Simulation summary

RuCl4 adsorbed on Ru(0001) already carrying 7.9 NH adsorbates per square nanometre (slab cell with a surface area of 1.02 nm²) was studied in RPBE//rev-vdW-DF2 (remark: the same calculation in rev-vdW-DF2 missed its lab check on clean surfaces), where its surface binding energy of the adsorbate, E_b (negative if bound) equals -2.05 eV. Rh(EtCp)(chd) adsorbed on Rh(111) precovered with 7.6 CO per nm² (1.57 nm² cell, chd: 1,3-cyclohexadiene) was studied in optB88-vdW//rev-vdW-DF2 (remark: the same calculation in rev-vdW-DF2 missed its lab check on clean surfaces), where its surface binding energy of the adsorbate, E_b (negative if bound) equals -2.21 eV and its ΔΔE_ads vs. clean surface (positive = weaker binding) equals -0.70 eV.